[r2SCAN+rVV10] Cs2CePmS4 (space group P2/m): Ce site magnetic moment without the 4f moments on Pm = 0.99 μ_B